| formula | symmetry | system | functional | remark | result |
|---|---|---|---|---|---|
| Na3Sr3AsSb2 | P-62m | at 4.5 GPa | vdW-DF2 | - | volume 29 Å³ per atom |
| ZrHfNbN3 | P3m1 | -1.5% biaxial strain in the (0001) plane | HSE06 | without LO-TO splitting | highest Γ-point phonon frequency 564 1/cm |
| orthorhombic NiPt<sub>2</sub>Mg | Cmmm | shear strain of +6.75% between the [010] and [100] directions | r²SCAN | - | min. optical phonon freq. at Γ (imag. as negative) 63.04 1/cm |
| monoclinic GaSeI | C2/m | - | DD-RSH-CAM | - | calculated bandgap energy 2.4 eV |
| Al4P3Sb | Amm2 | - | B1WC | - | calculated direct gap E<sub>g</sub>,dir 1.233 eV |
| ScCo2Si2 | I4/mmm | - | PBEsol | - | phonon-limited in-plane resistivity ρ<sub>ab</sub> at room temperature 22.70 μΩ-cm; phonon-induced electrical resistivity in the c direction at room temperature 10.60 μΩ-cm; electron-phonon coupling constant λ 0.230; mean free path l<sub>e</sub> of conduction electrons at room temperature 9.090 nm |
| monoclinic MoSeTe | Pm | - | r2SCAN+D3(BJ) | - | formation energy per atom -0.5 eV per atom |
| monoclinic Ga<sub>2</sub>CuAuTe<sub>3</sub>Se | Cm | - | r²SCAN | - | highest Gamma-point phonon wavenumber of the calculated cell 226.8 1/cm; formation energy referenced to the I-42m phases of AuCuGa<sub>2</sub>Te<sub>4</sub> and AuCuGa<sub>2</sub>Se<sub>4</sub> 10.16 meV per atom |